First-principles data

crystal  case  method  remark  result
iodine loss from adsorbed SiF$_{2}$I (SiF$_{2}$I* → SiF$_{2}$* + I*) on the Ni/Si-terminated NiSi(010) slab with bulk axes b < a < c  -  RPBE//rev-vdW-DF2  -  reaction barrier measured from the adsorbed reactant 0.25 eV
CCHCHC_ad → 2 CHC_ad on Ni(111)  -  r²SCAN+rVV10//rev-vdW-DF2  the same calculation in rev-vdW-DF2 missed its lab check  reaction barrier measured from the adsorbed reactant 1.32 eV
CHCHCC* dissociation into CHCC* and CH* on Ru(10$\bar{1}$5)  -  r²SCAN+rVV10//rev-vdW-DF2  the same calculation in rev-vdW-DF2 missed its lab check  reaction barrier measured from the adsorbed reactant 1.04 eV
decomposition of surface-bound COOH to surface-bound CO and OH on silicon-terminated tetragonal WSi$_{2}$(112)  -  optB88-vdW//rev-vdW-DF2  the same calculation in rev-vdW-DF2 missed its lab check  reaction barrier measured from the adsorbed reactant 0.73 eV
the reaction CH3N(CH)CH3* → CH3N(C)CH3* + H* on Al/Rh-terminated RhAl(110)  -  rev-vdW-DF2  this method missed its lab check  reaction barrier measured from the adsorbed reactant 0.45 eV
the reaction Mo((CH3)3CN)2* → Mo(CH3C(CH2)(CH3)N)((CH3)3CN)* + H* on Si-terminated Mo3Si(110)  -  r²SCAN+rVV10//rev-vdW-DF2  the same calculation in rev-vdW-DF2 missed its lab check  reaction barrier measured from the adsorbed reactant 1.06 eV
the reaction ring-C6* → chain-C6* on Al/Ir-terminated IrAl(110)  chain-C6: a chain of bare carbon atoms, ring-C6: a ring of bare carbon atoms  optB88-vdW//rev-vdW-DF2  the same calculation in rev-vdW-DF2 missed its lab check  reaction barrier measured from the adsorbed reactant 0.58 eV
the reaction Si2H6* → SiH3SiH2* + H* on Si-terminated NiSi2(111)  -  optB88-vdW//rev-vdW-DF2  the same calculation in rev-vdW-DF2 missed its lab check  reaction barrier measured from the adsorbed reactant 0.60 eV; transition-state level on the energy profile, with the gas-phase reactant as zero 0.16 eV
reaction O2* → 2 O* on Si-terminated MnP-type RhSi(011) (axes b < a < c)  -  r²SCAN+rVV10//rev-vdW-DF2  the same calculation in rev-vdW-DF2 missed its lab check; it probably has a faster way to split  reaction barrier measured from the adsorbed reactant 0.03 eV; transition-state level on the energy profile, with the gas-phase reactant as zero -2.03 eV
decomposition of adsorbed CH$_{3}$C(CH$_{2}$)(CH$_{3}$)N to adsorbed CH$_{3}$C(CH)(CH$_{3}$)N and adsorbed H on the silicon-terminated (10$\bar{1}$1) face of hexagonal MoSi$_{2}$  -  RPBE//rev-vdW-DF2  -  reaction barrier measured from the adsorbed reactant 1.25 eV
surface reaction CH$_{3}$NH$_{2}$(ad) → CH$_{3}$(ad) + NH$_{2}$(ad) on Si-terminated TiSi$_{2}$(021) (C49 phase, axis order a < c < b)  -  RPBE//rev-vdW-DF2  -  reaction barrier measured from the adsorbed reactant 1.55 eV; transition-state level on the energy profile, with the gas-phase reactant as zero 1.03 eV
surface reaction CH$_{3}$OH_ads → CH$_{2}$OH_ads + H_ads on single-crystal Co(0001)  -  r²SCAN+rVV10//rev-vdW-DF2  the same calculation in rev-vdW-DF2 missed its lab check  reaction barrier measured from the adsorbed reactant 0.94 eV; transition-state level on the energy profile, with the gas-phase reactant as zero 0.24 eV